| compound | space group | system | theory | remark | result |
|---|---|---|---|---|---|
| Sr2Ca2As2O | I4/mmm, tetragonal | - | r²SCAN with spin–orbit coupling | - | undoped Seebeck coefficient at 900 K in the density-of-states scattering model -720 μV K⁻¹ |
| Cu3NbSe3S | R3m, rhombohedral | - | r2SCAN meta-GGA | signs depend on the cell's orientation | piezoelectric strain constant d15 3.2 pC/N; piezoelectric strain constant d22 1.9 pC/N; piezoelectric strain constant d31 1.6 pC/N; piezoelectric strain constant d33 -3.8 pC/N |
| Li2CoGeS4 | Pc, monoclinic | - | r²SCAN and HSE06 | signs depend on the cell's orientation | piezoelectric stress coefficient e31 -0.05 C m⁻²; piezoelectric stress coefficient e32 0.07 C m⁻²; piezoelectric stress coefficient e33 0.01 C m⁻²; piezoelectric stress coefficient e35 0.05 C m⁻² |
| Mg2MoO4 | P4_122, tetragonal | T = 600 K | r²SCAN+U | - | cutoff frequency for 50% of the phonon heat transport in 100 nm grains 89 1/cm; cutoff frequency for 90% of the phonon heat transport in 100 nm grains 215 1/cm |